DFT results

With r²SCAN+rVV10, we obtain for Ac4Sn3 (#220) a density of 7.97 g/cm³, an energy above competing phases of -30 meV/atom, a cohesive energy of 4.56 eV/atom and a states at Fermi level of 0.03 per eV per atom.
With r2SCAN meta-GGA, we obtain for Mg3AgAl3Si2 (#189) a magnetic moment of 0.00 μB/atom.